DFT results

Calculations on holes in TiS3 (P21/m) with r2SCAN + spin-orbit coupling (remark: The undoped crystal's own electrons and holes change the coefficient by 10 μV/K or more up to 10¹⁹ per cm³ at 600 K and up to 10¹⁹ at 900 K, and the second set's often at heavier doping and lower temperature too. Those values hang on the gap, and on giving electrons and holes the same relaxation time. r2SCAN usually makes a gap too narrow. HSE06 gives these bands a gap of 1.08 eV) yield a S at carrier concentration 1e+18 cm⁻³ and T = 300 K of 532 μV K⁻¹, a S at carrier concentration 1e+19 cm⁻³ and T = 300 K of 335 μV K⁻¹, a S at carrier concentration 1e+20 cm⁻³ and T = 300 K of 142 μV K⁻¹ and a S at carrier concentration 1e+21 cm⁻³ and T = 300 K of 57 μV K⁻¹.
With r2SCAN + spin-orbit coupling, we obtain for mobile electrons in AgNb(PO4)2 (C2/m, no. 12) a S at carrier concentration 1e+18 cm⁻³ and T = 900 K of -763 μV K⁻¹, a S at carrier concentration 1e+19 cm⁻³ and T = 900 K of -565 μV K⁻¹, a S at carrier concentration 1e+20 cm⁻³ and T = 900 K of -368 μV K⁻¹ and a S at carrier concentration 1e+21 cm⁻³ and T = 900 K of -176 μV K⁻¹.
Calculations on RaAsF (Cmcm, no. 63) with r2SCAN+rVV10 yield a smallest arsenic–arsenic separation d_min of 2.52 angstrom and a minimum radium–fluorine bond distance d_min of 2.71 angstrom.
Calculations on CaAuP (P6_3/mmc, no. 194) with r2SCAN + spin-orbit coupling (remark: The undoped crystal's own electrons and holes change the coefficient by 10 μV/K or more up to 10²⁰ per cm³ at 300 K, up to 10²⁰ at 600 K and up to 10²⁰ at 900 K, and the second set's often at heavier doping and lower temperature too. Those values, of which some even have their sign reversed, hang on the overlap, and on giving electrons and holes the same relaxation time. r2SCAN can close a real gap) yield an intrinsic electrical conductivity divided by the relaxation time at room temperature of 24 ×10¹⁸ per Ω m s, an intrinsic electrical conductivity divided by the relaxation time at 600 K of 27 ×10¹⁸ per Ω m s and an intrinsic electrical conductivity divided by the relaxation time at 900 K of 31 ×10¹⁸ per Ω m s.